rhombohedral ordered Cd0.5Zn0.5Se0.5Te0.5 (space group R3m), keeping the MgZnSeTe lattice by PBE0@PBE → theoretical band gap 2.36 eV